DFT results

Ir-Ag compound IrAg3 (space group Cmmm), using the IrRh3 cell parameters; DFT (LDA); computed band gap: 0.00 eV